With r²SCAN, we obtain for CdZn2STe2 (I-4m2) (-1.5% uniaxial strain along [001]) a mean atomic volume of 27.2 Å³/atom.

Calculations on AlNiPtHf (F4̄3m, no. 216) with TPSS yield a mean atomic volume of 15.3 Å³/atom.